Q: What does HSE06 ΔSCF on r2SCAN geometries give for a copper interstitial defect next to lanthanum incorporated on the hafnium sublattice in m-hafnium oxide (charge -2, atom: Hf with 7 O at 2.12 to 2.29 Å and 1 Cu at 2.58 Å, 2.6 Å from the defect) (remark: such values missed their lab check, which had only other elements; the frozen core may make Hf's shifts 10 to 20% too large)?
A: The core-level Hf 4f binding-energy shift (relative to the perfect crystal) is -1.40 eV.

Task: estimate the ωB97M-V/SMD//B3LYP-D4 result for the aqueous cleavage of the Si-H bond of Si-H at a corner of a ten-atom cage cut from silicon and capped with H, as on a (111) face (a cluster model of silicon) by NH2O⁻ (3 further explicit waters, etchant at 1 mol/L, an alternative to the lowest path found, associative path) (remark: this method missed its lab check).
Answer: Gibbs energy barrier at 25 °C (largest rise from the reactants or any minimum reached first) 112.5 kJ/mol

Task: estimate the DFT (PBEsol) result for polar orthorhombic (Pca21) HfO2 with Ti on 6.25% of the cation sites ((001) film at +1% biaxial strain, one quasi-random Hf30Ti2O64 cell, uniform polarization reversal through the tetragonal structure) (remark: not checked against measurements; the tetragonal structure is no minimum here, so the path may pass by others).
Answer: energy of the reversed state relative to the start, with the dopants left in place 2.0 meV per formula unit and spontaneous polarization (half the charge switched along c) 50.1 μC/cm²

Task: estimate the ωB97X-D3(BJ) result for gaseous HfCl3(hmds)⁻ (doublet, anion of: (bis(trimethylsilyl)amido)trichlorohafnium).
Answer: Hf-Cl distance (center to ligand) 2.436 Å, Hf-N distance 2.081 Å, smallest Cl-Hf-Cl angle 97 degrees, largest Cl-Hf-Cl angle 143 degrees, smallest Cl-Hf-N angle 97 degrees and largest Cl-Hf-N angle 132 degrees

Task: estimate the ωB97M-V/SMD//B3LYP-D4 result for Al–As bond cleavage in AlCl2(H2O)-AsH2 (a cluster model of AlAs) by HBr in aqueous solution (3 further explicit waters, etchant at 1 mol/L, its parts already together, direct path with no adduct) (remark: this method missed its lab check; another path, with a much lower barrier, may be taken instead; the metal has fewer neighbors than in many solids, so may react far more easily than its film; the metal may hold too few waters; ωB97M-V's barriers on metals are below measured ones).
Answer: Gibbs energy barrier at 25 °C (largest rise from the reactants or any minimum reached first) 34.5 kJ/mol and log10 of the Eyring rate per bond in s⁻¹ (25 °C, 1 mol/L of preassociated etchant) 6.8

Task: estimate the r2SCAN+rVV10 result for the band of the antisymmetric C-H stretch of CH3 bonded to N (the higher in wavenumber of 2 such; 5 modes per cell) at the reacting site before the step O-Mo(NMe2)3* → O-MoH(NMe2)2* + MeN=CH2 (earlier: Mo(NMe2)4 binds at O-H and loses NMe2 as HNMe2) on α-cristobalite SiO2(101) slab bearing 4.9 single silanols (≡Si-OH) per square nanometer of surface (1.6 nm² cell) (remark: such values missed their lab check in r2SCAN+rVV10).
Answer: harmonic wavenumber of the band's lowest mode 3088 cm-1 and harmonic wavenumber of the band's highest mode 3117 cm-1

Q: What does optB86b-vdW on r2SCAN geometries give for potassium incorporated on the aluminum sublattice in rhodium aluminide (Pm-3m) (rich limits set by the pure elements or spontaneous vacancies, ignoring other compounds) (remark: not checked against measurements)?
A: The solution energy (Rh-rich, K from bulk K) is 3.10 eV and the solution energy (Al-rich, K from bulk K) is 4.83 eV.

Task: estimate the DFT (r2SCAN) result for β-Ga2O3 (C2/m) with V on 4.17% of the Ga sites (1.6×10²¹ cm⁻³) (periodic array of neutral dopants, site beside 6 O, at the undoped r2SCAN lattice, site symmetry m, no spin-orbit coupling) (remark: not checked against measurements).
Answer: mean energy of the lowest majority-spin V d level in the conduction band (above the valence band edge) 3.46 eV, bottom of the lowest majority-spin V d level in the conduction band (above the valence band edge) 3.43 eV, top of the lowest majority-spin V d level in the conduction band (above the valence band edge) 3.48 eV, filling of the lowest majority-spin V d level in the conduction band 0.0 % and share on V of the lowest majority-spin V d level in the conduction band 86 %

Q: What does transition-state theory on HSE06-D3(BJ)//r2SCAN+rVV10 give for the reaction AsH2C(CH3)3(g) → AsHC(CH3)3* + H* (dissociative adsorption) at two atoms of one trimer (bare As and bare As) on bare GaAs(111)B-(2×2) (1.66 nm² cell) (remark: r2SCAN+rVV10 missed its lab check on barriers)?
A: The log10 of the rate constant of crossing the barrier in s⁻¹ (from the adsorbed state, 400 °C) is -1.6, the log10 of the rate constant of crossing the barrier in s⁻¹ (from the adsorbed state, 550 °C) is 0.9 and the log10 of the rate constant of crossing the barrier in s⁻¹ (from the adsorbed state, 700 °C) is 2.7.

Task: estimate the DFT (r2SCAN) result for Sn-for-Ir substitution at the Σ5 (310)[001] symmetric tilt grain boundary in IrAl of CsCl type (one solute atom per 0.85 nm²) (remark: not checked against measurements).
Answer: Rice-Wang change in the work of separation per solute atom (negative if embrittling) (solute at its most stable site on either fracture surface) -2.70 eV, change in the work of separation per area (solute at its most stable site on either fracture surface) -0.51 J/m² and free-surface segregation energy from a substitutional site in bulk IrAl (negative if bound) (solute at its most stable site on either fracture surface) -5.61 eV

Task: estimate the rev-vdW-DF2 result for an ordered monolayer of the sulfonic acid C6H6O3S (R-SO3H → RSO3* + ½ H2, R = phenyl) on pristine Pt(111) (5 molecules per nm², 2 per cell) (remark: this kind of calculation missed its lab check; such changes were mostly too negative; includes a rearrangement of the surface).
Answer: change in work function on coating -2.97 eV

Q: What does PBEsol ΔSCF on r2SCAN geometries give for strontium incorporated on the lanthanum sublattice next to silicon incorporated on the aluminum sublattice in rhombohedral lanthanum aluminate (R-3c) (charge 0, atom: O with 1 Si at 1.81 Å, 1 Al at 2.00 Å, 3 La at 2.53 to 2.69 Å and 1 Sr at 2.86 Å, 1.8 Å from the defect) (remark: such values missed their lab check)?
A: The core-level O 1s binding-energy shift (relative to the perfect crystal) is 0.34 eV.